Calculated properties

O-vacancy defect near the interface of an amorphous La2O3 film on amorphous HfO2, z = 0.5 Å into a-HfO2 (z = 0 at interface 1), bonding neighbors: 2 Hf, 2 La by r²SCAN (remark: one site in one model; shallow levels aren't counted; a lower structure may be missing) -> thermodynamically stable charge state with EF at the valence band maximum of amorphous La2O3 2 e, stable charge q with the Fermi energy at the amorphous La2O3 conduction-band edge -1 e